DFT results

Calculations on a freestanding sheet of tantalum disulfide (TaS$_{2}$) (bilayer, parallel stacking, S over S) with rev-vdW-DF2 yield a density of states within about 0.2 eV of the Fermi level of 0.517 states/eV per atom and a binding energy of the two layers of 0.272 J/m².